First-principles data

- a Ga dangling bond (backed by three As) near the interface of Al2O3 on In0.5Ga0.5As(110), 1.1 Å into the In0.5Ga0.5As from interface 1, the upper (110) face of In0.5Ga0.5As against Al2O3: TASK (remark: one site in one model; shallow levels aren't counted) sole stable charge state within the In0.5Ga0.5As band gap 1 e